DFT results

Compound & Symmetry & System & Theory & Remark & Result \\
\hline
AuCu$_{4}$Sn & F$\bar{4}$3m, cubic & - & MS1 & - & formation energy 0.0 eV atom⁻¹ \\
AlRh$_{2}$Ta & P4/mmm, tetragonal & - & hybrid DFT (HSE06) & - & compression modulus 243 GPa \\
NTi$_{6}$ & P$\bar{3}$1m, trigonal & - & DFT-PBEsol & doubtful & ρ$_{ph}$(300 K) in the ab plane 156.1 μΩ-cm; phonon-limited electrical resistivity ρ$_{c}$ at 300 K 77.45 μΩ-cm; λ$_{ep}$ 0.672; electronic mean free path ℓ at 300 K 2.079 nm \\
LaRh2Si2N & I4/mmm & +1.5% biaxial strain in the (100) plane & PET-OMAD-S (machine-learned potential) & - & lowest q = 0 optical phonon frequency ν$_{opt}$ (minus sign if imaginary) 84.44 cm-1 \\